{"compound": "Ni3Sn4", "space_group": "C2/m", "system": "Ni3Sn4-type structure, axes b < c < a, β = 105°, in tension along [100], other stresses relaxed", "method": "r2SCAN", "true tensile stress (at 13.1% tensile strain) [GPa]": 12.4, "true tensile stress (at 13.8% tensile strain) [GPa]": 12.4, "true tensile stress (at 14.1% tensile strain) [GPa]": 11.9, "true tensile stress (at 14.4% tensile strain) [GPa]": 8.99, "true tensile stress (at 15% tensile strain) [GPa]": 8.56}
{"compound": "single Pt atom adsorbed at a close-packed step of Ag(100)", "method": "transition-state theory on PBEsol with r2SCAN+rVV10's prefactor", "remark": "the same calculation in r2SCAN+rVV10 missed its lab check on barriers; the adatom is metastable, as it's lower once it enters or rearranges the surface; the prefactor is assumed, and may be tenfold off", "rate per path of descending the step by exchange (25 °C) [s⁻¹]": 200000, "rate per path of descending the step by exchange (100 °C) [s⁻¹]": 5.4e+06, "rate per path of descending the step by exchange (250 °C) [s⁻¹]": 2.2e+08, "rate per path of descending the step by exchange (400 °C) [s⁻¹]": 1.8e+09}